First-principles data

Formula	Case	Functional	Remark	Thermochemical threshold energy at 0 K [eV]
dissociative electron attachment to gas-phase NiCl₂(C₂H₄) yielding Cl⁻ and NiCl(C₂H₄)	-	CCSD(T)//ωB97X-D3(BJ)	not checked against measurements	-1.02
dissociative electron attachment to gas-phase ReBr₂ yielding Br⁻ and ReBr	-	r2SCAN-D4//ωB97X-D3(BJ)	not checked against measurements; a ground state's spin is unsure	0.83
reaction Si(SH)₃(g) + e⁻ → Si(SH)₂⁺(g) + SH⁻(g) + e⁻	-	CCSD(T)//ωB97X-D3(BJ)	not checked against measurements	8.35
gas-phase ion-pair formation e⁻ + ZnMe(dmp) → Zn(dmp)⁺ + CH3⁻ + e⁻	dmp: 3-dimethylaminopropyl	PBE0-D3(BJ)//ωB97X-D3(BJ)	not checked against measurements	8.80
gas-phase dissociative electron attachment e⁻ + SnMe(NH2)2 → Sn(NH2)2⁻ + CH3	-	B2GP-PLYP-D3(BJ)//ωB97X-D3(BJ)	not checked against measurements	0.71
the gas-phase dissociative ionization e⁻ + ZrCp(OH) → ZrCp + OH⁺ + 2 e⁻	-	PBE0-D3(BJ)//ωB97X-D3(BJ)	not checked against measurements; a ground state's spin is unsure	18.40
gas-phase dissociative ionization e⁻ + Zr(MeCp) → Zr + MeCp⁺ + 2 e⁻	-	B2GP-PLYP-D3(BJ)//ωB97X-D3(BJ)	not checked against measurements; a ground state's spin is unsure; an electronic state is unsure; an atom's spin-orbit lowering may be too small	11.78
gas-phase dissociative electron attachment e⁻ + InCl(NMe3) → In(NMe3) + Cl⁻	-	CCSD(T)//ωB97X-D3(BJ)	not checked against measurements	1.06
dissociative ionization of gaseous SiH(OSiH₃) into Si(OSiH₃) + H⁺ + 2 e⁻ by electron impact	-	B2GP-PLYP-D3(BJ)//ωB97X-D3(BJ)	not checked against measurements	16.62
dissociative ionization of gaseous SiHFBr₂ into SiFBr₂ + H⁺ + 2 e⁻ by electron impact	-	CCSD(T)//ωB97X-D3(BJ)	not checked against measurements	17.53
the gas-phase dissociative ionization e⁻ + ZnEt(SMe) → ZnEt⁺ + SMe + 2 e⁻	-	CCSD(T)//ωB97X-D3(BJ)	not checked against measurements	10.39
reaction SiCl₃(O₂CH)(g) + e⁻ → SiCl₂(O₂CH)⁻(g) + Cl(g)	-	ωB97M-V//ωB97X-D3(BJ)	not checked against measurements	1.68
dissociative ionization of gaseous LiBr by electron impact to form Li⁺ + Br + 2 e⁻	-	CCSD(T)//ωB97X-D3(BJ)	not checked against measurements	9.58
gas-phase dissociative electron attachment e⁻ + ZrCl3(Me-amd) → ZrCl2(Me-amd)⁻ + Cl	Me-amd: N,N'-dimethylacetamidinato	ωB97M-V//ωB97X-D3(BJ)	not checked against measurements; a ground state's spin is unsure	4.37
the gas-phase dissociative electron attachment e⁻ + GaH(OH) → Ga(OH) + H⁻	-	PBE0-D3(BJ)//ωB97X-D3(BJ)	not checked against measurements	0.47
dipolar dissociation (DD) channel e⁻ + MoOCl(OH) → O⁻ + [MoCl(OH)]⁺ + e⁻ (gas phase)	-	B2GP-PLYP-D3(BJ)//ωB97X-D3(BJ)	not checked against measurements	13.34